Calculated properties

Ti2Al (space group P63/mmc) was studied in r²SCAN (remark: without LO-TO splitting), where its highest optical phonon frequency at Γ equals 364 cm^-1.